CaSnO3 [Cmcm] was studied in r2SCAN, where its highest phonon frequency equals 725 cm-1, its highest longitudinal phonon frequency at gamma equals 725 cm-1, its mean phonon frequency equals 345 cm-1, its Debye temperature of the mean phonon frequency equals 662 K, its widest phonon gap equals 0 cm-1 and its zero point energy equals 64.1 meV/atom.

BaCaAs2 [P-6m2] was studied in r2SCAN+rVV10 (remark: may be too low, without LO-TO splitting), where its highest phonon frequency equals 237 cm-1.

Within r2SCAN, Li2TaNbO6 [R3, No. 146] is found to have a highest phonon frequency of 902 cm-1, a mean phonon frequency of 374 cm-1, a Debye temperature of the mean phonon frequency of 718 K, a widest phonon gap of 162 cm-1, a zero point energy of 69.6 meV/atom and an isochoric specific heat at 298 K of 0.490 J/(g K).

Ba3Sr3Bi2N2 [P6_3/mmc, No. 194] was studied in r2SCAN+rVV10, where its highest phonon frequency equals 409 cm-1, its mean phonon frequency equals 131 cm-1, its Debye temperature of the mean phonon frequency equals 251 K, its widest phonon gap equals 43 cm-1, its zero point energy equals 24.3 meV/atom and its isochoric specific heat at 298 K equals 0.212 J/(g K).

Within r2SCAN, Y2CoIn8 [P4/mmm, No. 123] is found to have a highest phonon frequency of 200 cm-1, a mean phonon frequency of 114 cm-1, a Debye temperature of the mean phonon frequency of 219 K, a widest phonon gap of 0 cm-1, a zero point energy of 21.2 meV/atom and an isochoric specific heat at 298 K of 0.231 J/(g K).

Ti4Co7Ge6 [Im-3m, No. 229] was studied in r2SCAN, where its highest phonon frequency equals 354 cm-1, its mean phonon frequency equals 208 cm-1, its Debye temperature of the mean phonon frequency equals 399 K, its widest phonon gap equals 0 cm-1, its zero point energy equals 38.7 meV/atom and its isochoric specific heat at 298 K equals 0.372 J/(g K).

Tb2GeB2O8 [Pbcn, No. 60] was studied in r2SCAN, where its highest phonon frequency equals 1154 cm-1, its mean phonon frequency equals 495 cm-1, its Debye temperature of the mean phonon frequency equals 950 K, its widest phonon gap equals 34 cm-1, its zero point energy equals 92.1 meV/atom and its isochoric specific heat at 298 K equals 0.382 J/(g K).

La2BiInO7 [Imma, No. 74] was studied in r2SCAN, where its highest phonon frequency equals 655 cm-1, its mean phonon frequency equals 295 cm-1, its Debye temperature of the mean phonon frequency equals 566 K, its widest phonon gap equals 30 cm-1, its zero point energy equals 54.9 meV/atom and its isochoric specific heat at 298 K equals 0.317 J/(g K).

KMo5O13 [P2_1, No. 4] was studied in r2SCAN+U, where its highest phonon frequency equals 860 cm-1, its mean phonon frequency equals 363 cm-1, its Debye temperature of the mean phonon frequency equals 696 K, its widest phonon gap equals 0 cm-1, its zero point energy equals 67.5 meV/atom and its isochoric specific heat at 298 K equals 0.495 J/(g K).

La2Zr2O5S2 [I4/mmm, No. 139] was studied in r2SCAN, where its highest phonon frequency equals 945 cm-1, its highest longitudinal phonon frequency at gamma equals 945 cm-1, its mean phonon frequency equals 284 cm-1, its Debye temperature of the mean phonon frequency equals 546 K, its widest phonon gap equals 68 cm-1 and its zero point energy equals 52.9 meV/atom.

Within r2SCAN+U, Mg3Fe2O7 [Cmc2_1, No. 36] is found to have a highest phonon frequency of 702 cm-1, a highest longitudinal phonon frequency at gamma of 692 cm-1, a mean phonon frequency of 374 cm-1, a Debye temperature of the mean phonon frequency of 717 K, a widest phonon gap of 0 cm-1 and a zero point energy of 69.5 meV/atom.

Within r2SCAN, LaAu [Cmcm, No. 63] is found to have a highest phonon frequency of 123 cm-1, a mean phonon frequency of 79 cm-1, a Debye temperature of the mean phonon frequency of 151 K, a widest phonon gap of 0 cm-1, a zero point energy of 14.6 meV/atom and an isochoric specific heat at 298 K of 0.147 J/(g K).

Within r2SCAN, LuTiO3Cl [C2/m, No. 12] is found to have a highest phonon frequency of 814 cm-1, a highest longitudinal phonon frequency at gamma of 813 cm-1, a mean phonon frequency of 326 cm-1, a Debye temperature of the mean phonon frequency of 626 K, a widest phonon gap of 0 cm-1 and a zero point energy of 60.7 meV/atom.

NaAgO [I4/mmm, No. 139] was studied in r2SCAN, where its highest phonon frequency equals 558 cm-1, its highest longitudinal phonon frequency at gamma equals 551 cm-1, its mean phonon frequency equals 237 cm-1, its Debye temperature of the mean phonon frequency equals 455 K, its widest phonon gap equals 33 cm-1 and its zero point energy equals 44.1 meV/atom.

Within r2SCAN+rVV10, Cr(N2H5)2(SO4)2 [P-1, No. 2] is found to have a highest phonon frequency of 3438 cm-1, a highest longitudinal phonon frequency at gamma of 3438 cm-1, a mean phonon frequency of 1054 cm-1, a Debye temperature of the mean phonon frequency of 2021 K, a widest phonon gap of 1379 cm-1 and a zero point energy of 196.0 meV/atom.

Within r2SCAN, Ag6IrF12 [R-3] (remark: may be too low, without LO-TO splitting) is found to have a highest phonon frequency of 554 cm-1.

LaAg2O4 [C2/c, No. 15] was studied in r2SCAN, where its highest phonon frequency equals 580 cm-1, its highest longitudinal phonon frequency at gamma equals 575 cm-1, its mean phonon frequency equals 284 cm-1, its Debye temperature of the mean phonon frequency equals 546 K, its widest phonon gap equals 17 cm-1 and its zero point energy equals 52.9 meV/atom.

HfZrO4 [P21/c] was studied in r2SCAN, where its highest phonon frequency equals 790 cm-1, its mean phonon frequency equals 350 cm-1, its Debye temperature of the mean phonon frequency equals 672 K, its widest phonon gap equals 53 cm-1, its zero point energy equals 65.2 meV/atom and its isochoric specific heat at 298 K equals 0.346 J/(g K).

Within r2SCAN, K2CdAu4S4 [Ibam, No. 72] is found to have a highest phonon frequency of 359 cm-1, a highest longitudinal phonon frequency at gamma of 359 cm-1, a mean phonon frequency of 148 cm-1, a Debye temperature of the mean phonon frequency of 285 K, a widest phonon gap of 58 cm-1 and a zero point energy of 27.6 meV/atom.

LaMgAuP2 [P3m1, No. 156] was studied in r2SCAN, where its highest phonon frequency equals 360 cm-1, its highest longitudinal phonon frequency at gamma equals 356 cm-1, its mean phonon frequency equals 178 cm-1, its Debye temperature of the mean phonon frequency equals 342 K, its widest phonon gap equals 12 cm-1 and its zero point energy equals 33.1 meV/atom.

Within r2SCAN, RbAlF4 [Pmmn, No. 59] is found to have a highest phonon frequency of 788 cm-1, a highest longitudinal phonon frequency at gamma of 784 cm-1, a mean phonon frequency of 304 cm-1, a Debye temperature of the mean phonon frequency of 582 K, a widest phonon gap of 0 cm-1 and a zero point energy of 56.5 meV/atom.

Within r2SCAN+rVV10, In2Te2S [Imm2, No. 44] is found to have a highest phonon frequency of 359 cm-1, a highest longitudinal phonon frequency at gamma of 359 cm-1, a mean phonon frequency of 130 cm-1, a Debye temperature of the mean phonon frequency of 249 K, a widest phonon gap of 124 cm-1 and a zero point energy of 24.2 meV/atom.

HgGaSbTe [R3m, No. 160] was studied in r2SCAN+rVV10 (remark: may be too low, without LO-TO splitting), where its highest phonon frequency equals 213 cm-1.

Within r2SCAN+rVV10, CuScTe2 [C2/m, No. 12] (remark: may be too low, without LO-TO splitting) is found to have a highest phonon frequency of 255 cm-1.

Within r2SCAN, Cs2SnGe3O9 [P63/m] is found to have a highest phonon frequency of 939 cm-1, a mean phonon frequency of 353 cm-1, a Debye temperature of the mean phonon frequency of 678 K, a widest phonon gap of 222 cm-1, a zero point energy of 65.7 meV/atom and an isochoric specific heat at 298 K of 0.382 J/(g K).

CuCrSbO6 [P42nm] was studied in r2SCAN+U (remark: may be too low, without LO-TO splitting), where its highest phonon frequency equals 775 cm-1.

Within r2SCAN, Na2Mo2O7 [Cmce] is found to have a highest phonon frequency of 979 cm-1, a highest longitudinal phonon frequency at gamma of 978 cm-1, a mean phonon frequency of 362 cm-1, a Debye temperature of the mean phonon frequency of 694 K, a widest phonon gap of 37 cm-1 and a zero point energy of 67.3 meV/atom.

Ag3F8 [P21/c] was studied in r2SCAN, where its highest phonon frequency equals 604 cm-1, its highest longitudinal phonon frequency at gamma equals 604 cm-1, its mean phonon frequency equals 258 cm-1, its Debye temperature of the mean phonon frequency equals 496 K, its widest phonon gap equals 62 cm-1 and its zero point energy equals 48.1 meV/atom.

AgAlSeS [I212121] was studied in r2SCAN, where its highest phonon frequency equals 468 cm-1, its highest longitudinal phonon frequency at gamma equals 468 cm-1, its mean phonon frequency equals 199 cm-1, its Debye temperature of the mean phonon frequency equals 382 K, its widest phonon gap equals 60 cm-1 and its zero point energy equals 37.0 meV/atom.

Rb2NaVF6 [R-3m, No. 166] was studied in r2SCAN+U, where its highest phonon frequency equals 569 cm-1, its highest longitudinal phonon frequency at gamma equals 569 cm-1, its mean phonon frequency equals 225 cm-1, its Debye temperature of the mean phonon frequency equals 431 K, its widest phonon gap equals 64 cm-1 and its zero point energy equals 41.8 meV/atom.

Li3AuS2 [Ibam, No. 72] was studied in r2SCAN, where its highest phonon frequency equals 442 cm-1, its highest longitudinal phonon frequency at gamma equals 428 cm-1, its mean phonon frequency equals 237 cm-1, its Debye temperature of the mean phonon frequency equals 455 K, its widest phonon gap equals 15 cm-1 and its zero point energy equals 44.1 meV/atom.

Within r2SCAN+U, CaFe2Sb2(PO4)6 [R-3] is found to have a highest phonon frequency of 1297 cm-1, a highest longitudinal phonon frequency at gamma of 1292 cm-1, a mean phonon frequency of 500 cm-1, a Debye temperature of the mean phonon frequency of 958 K, a widest phonon gap of 256 cm-1 and a zero point energy of 92.9 meV/atom.